{"formula": "Ru1 Si1 V2", "sg": "F-43m", "xc": "DFT-r2SCAN", "net moment [μB per atom]": 0.49}